Simulation summary

La2SiO2 in I4/mmm, #139 was studied in PBEsol, where its bulk modulus equals 59 GPa.
ordered AlAs0.75Sb0.25 in I-42m, #121 was studied in PBEsol, where its bulk modulus equals 66 GPa.
TiPt2Al5 in P2/m was studied in HSE06, where its bulk modulus equals 147 GPa.
Within PBEsol, PbAl2ZrO6 in Amm2, #38 is found to have a bulk modulus of 153 GPa.